First-principles data

Q: What does DFT-r2SCAN give for Ba3Ge3Sr2 [#63]?
A: The root-mean-square band velocity at E_F is 2.01 10⁵ m/s.

Task: estimate the DFT-r2SCAN result for ScSn3 [Pm-3m].
Answer: density 6.85 g cm⁻³, atomisation energy per atom 3.66 eV atom⁻¹ and DOS at the Fermi level 0.616 per eV per atom

Q: What does DFT-r2SCAN give for O13P4Pb3 [#2]?
A: The magnetization M is 0.00 μ_B/atom.

Task: estimate the r2SCANh result for FeLi4Sb2 [#8].
Answer: r2SCANh band gap 0.99 eV and ΔE_g (smallest vertical gap minus band gap, r²SCANh) 0.32 eV